- (3 1 0) Rb₂CdGe surface (#63): r2SCAN meta-GGA (remark: perhaps lowered by a distortion) surface energy 0.36 J m-2
- Pb2Be4O7 (P63mc), temperature: 300: r2SCAN meta-GGA r2SCAN BTE lattice thermal conductivity along c at 300 K 1.95 W/(m K)
- ScNb3O6 (P6322): SCAN E_f -2.96 eV/atom
- Ag3AuSb4Te4 (Pc), temperature: 300: r²SCAN+rVV10 maximum directional lattice thermal conductivity at 300 K from the Boltzmann transport equation with r2SCAN 1.59 W/(m K), isotropic average of the lattice thermal conductivity tensor at 300 K without isotopic disorder (phonon Boltzmann equation, r2SCAN meta-GGA) 1.26 W/(m K), Γ_4ph/Γ_total of heat-carrying phonons at 300 K (r2SCAN, BTE) 13.3 %, thermal-conductivity-weighted median phonon mean free path at 300 K from r2SCAN BTE calculations 37.9 nm, lattice contribution to the thermal conductivity along a at 300 K (Boltzmann transport, r2SCAN functional) 1.41 W/(m K), κph(300 K) parallel to b from the Peierls–Boltzmann equation at the r²SCAN level 0.78 W/(m K)
- RbCuHfS3 (Cmcm): r²SCAN+rVV10 G 33 GPa, Young's modulus 80 GPa
- Ag₃TaS₄ (#215): r2SCAN meta-GGA bulk modulus B 24 GPa
- Be₂PoTe (#160): r²SCAN+rVV10 density ρ 6.22 g/cm3, energy above the convex hull of competing phases 6 meV/atom, cohesive energy (E_coh) 3.46 eV/atom
- MgPa2O6 (P-3m1): HSE06 hybrid DFT theoretical band gap Eg 4.69 eV
- AlZr6N8 (Fm-3m): r2SCAN meta-GGA smallest principal plasma frequency ħω_p 5.46 eV, second-highest principal plasma energy divided by the highest 1, flat-surface absorptance averaged over the solar spectrum 42 %, luminous transmittance in daylight (200 nm film) 15 %, plasmonic quality factor −ε1/ε2 at 555 nm 0.00, optical reflectivity at a wavelength of 555 nm 10 %
- (1 0 1̄) CdMnAlF₇ surface (#11): r²SCAN+U surface energy 0.59 J m-2
- YBO₃ (#167), temperature: 300: r2SCAN meta-GGA r2SCAN BTE lattice thermal conductivity along c at 300 K 6.48 W/(m K)
- MgZn₃O₄ (#221): r2SCAN meta-GGA r2SCAN electronic dielectric constant 4.32
- Cs₃TaNb₂O₆F₆ (#7): r2SCAN meta-GGA clamped-ion dielectric permittivity ε(∞) 3.35, lowest Γ-point optical vibrational wavenumber 36 1/cm, maximum zone-center phonon frequency with LO-TO splitting 937 1/cm, mean wavenumber of the polar vibrational modes 129 1/cm
- rock-salt YS (Fm-3m): r2SCAN meta-GGA magnetic moment per atom 0.00 μB per atom
- TiIrSbO₆ (#102): r²SCAN, quasi-harmonic to first order r²SCAN orientation-averaged coefficient of linear thermal expansion at 300 K 3.4 ×10⁻⁶ K⁻¹, linear thermal expansivity α averaged from 300 K to 1000 K using the r2SCAN meta-GGA 4.7 ×10⁻⁶ K⁻¹, average Grüneisen parameter at 300 K (r2SCAN) 0.85, constant-volume thermal pressure coefficient at 300 K from the r2SCAN functional 2.32 MPa/K
- HfSe₂S (#11): r²SCAN+rVV10 magnetic moment per atom 0.00 μB per atom